1. substrate-free Hf0.5Zr0.5O2 film 6 cation layers thick, cut parallel to the (-111) plane of the monoclinic P21/c crystal, alternating Hf/Zr atomic layers, clean surfaces: r2SCAN+rVV10 (remark: not checked against measurements) mean metal–ligand bond distance ⟨d⟩ in metal layer 1 numbered from the surface and averaged over the two faces 2.115 Å, mean metal–ligand bond distance ⟨d⟩ in metal layer 2 numbered from the surface and averaged over the two faces 2.134 Å, mean metal–ligand bond distance ⟨d⟩ in metal layer 3 numbered from the surface and averaged over the two faces 2.133 Å
2. substrate-free ZrO2 film 6 cation layers thick, cut parallel to the (100) plane of the monoclinic P21/c crystal, after adsorption of 1 NH3 per 28 Å² on each of the two surfaces: r2SCAN+rVV10 (remark: not checked against measurements) mean metal–ligand bond distance ⟨d⟩ in metal layer 1 numbered from the surface and averaged over the two faces 2.117 Å, mean metal–ligand bond distance ⟨d⟩ in metal layer 2 numbered from the surface and averaged over the two faces 2.141 Å, mean metal–ligand bond distance ⟨d⟩ in metal layer 3 numbered from the surface and averaged over the two faces 2.143 Å
3. unsupported (001) nanosheet comprising 6 cationic layers of t-HfO2 (P42/nmc), orientation given for a 3.6 × 3.6 × 5.2 Å bulk cell, top and bottom each with 1 × (O exchanged for 2 Cl) per 25 Å²: r2SCAN+rVV10 (remark: not checked against measurements; the film left that phase as it relaxed, and what it became depends on the search) layer-averaged bond length for cation layer 1 (layer 1 at the face with the higher vacuum level) 2.163 Å, layer-averaged bond length for cation layer 2 (layer 1 at the face with the higher vacuum level) 2.105 Å, layer-averaged bond length for cation layer 3 (layer 1 at the face with the higher vacuum level) 2.108 Å, layer-averaged bond length for cation layer 4 (layer 1 at the face with the higher vacuum level) 2.108 Å, layer-averaged bond length for cation layer 5 (layer 1 at the face with the higher vacuum level) 2.123 Å, layer-averaged bond length for cation layer 6 (layer 1 at the face with the higher vacuum level) 2.138 Å